compound  system  functional  remark  result
Si₂H₆* + F* → SiH₃SiH₂* + HF* on Mo(110) (10.7 F/nm² precoverage)  periodic surface cell of 1.12 square nanometres  harmonic transition-state theory on optB88-vdW//rev-vdW-DF2  the same calculation in rev-vdW-DF2 missed its lab check on clean surfaces' barriers; the layer rearranges into a higher form than its reference, and a lower one may exist; an adsorbed state may be short-lived; it may split as it lands; the layer has a lower arrangement that the search missed; a lower minimum lies just before the saddle  log10(k_f/s⁻¹) at 200 °C, per site at unit coverages 1.4; log10(k_f/s⁻¹) at 300 °C, per site at unit coverages 3.3; log10(k_f/s⁻¹) at 400 °C, per site at unit coverages 4.7
reaction Ru(chd)* + O* → Ru(cyclo[CH2CHCHCHCHCH])* + OH* on Ru(10-11)  chd: 1,3-cyclohexadiene  harmonic transition-state theory on RPBE//rev-vdW-DF2  -  log10(k_f/s⁻¹) at 200 °C, per site at unit coverages 3.8; log10(k_f/s⁻¹) at 300 °C, per site at unit coverages 5.5; log10(k_f/s⁻¹) at 400 °C, per site at unit coverages 6.7; common logarithm of the rate constant of the back reaction in s⁻¹ per site, at 300 °C and unit coverages 7.3